crystal	space group	system	theory	remark	result
Mg₂AuAg intermetallic	No. 123	point defect Cu_Mg, 1 of 16 replaced	BLYP	doubtful: it includes the strain energy of another functional's geometry	substitutional energy 1.0 eV
TiRu₂Pt₂Al₃ intermetallic	No. 99	-	HSE06	doubtful: it includes the strain energy of another functional's geometry	formation energy -1.1 eV per atom
LaAuSn	P63mc	-	HSE03	-	N(E) within ~0.2 eV of E_F 0.192 states/eV per atom
cesium silver fluoride (CsAgF₃)	No. 140	-	LDA	-	formation energy -2.0 eV per atom